First-principles data

Q: What does PET-OMat-S (machine-learned potential) give for AgAuCu2Sn2 (I4mm, No. 107)?
A: The ΔE_f is -0.04 eV atom⁻¹.

Q: What does GGA-PBEsol give for C15 Al2Ca (Fd-3m, No. 227) (at 1 GPa)?
A: The a-axis length is 7.901 Å, the crystallographic density D_x is 2.533 g/cm^3, the mean NN distance is 2.954 Å, the smallest first-neighbour distance of calcium is 3.275 Å, the first-shell Ca bond distance (max.) is 3.421 Å and the volumetric change is -1.605 %.
Experiment gives Al2Ca (C15 Laves, Fd-3m) at ambient pressure a = 8.02 Å. Experiment gives Al2Ca (Fd-3m) at ambient pressure a density of 2.405 g/cm³ (X-ray density).

Task: estimate the MACE-MPA-0 (machine-learned potential) result for Ca2HfO6Ru (I4/m, No. 87) (remark: without LO-TO splitting).
Answer: highest Γ-point phonon frequency 780 cm-1

Task: estimate the HSE06@PBE result for BiNbO6Pb2 (Pmm2, No. 25).
Answer: theoretical bandgap 2.40 eV